formula; space group; case; method; calculated band gap [eV]; experiment
Nb2Al; I4/mmm; on the lattice of Nb2In; PBEsol+SOC; 0.0; unstrained Nb2Al (P42/mnm): band gap 0 eV (a metal, no gap)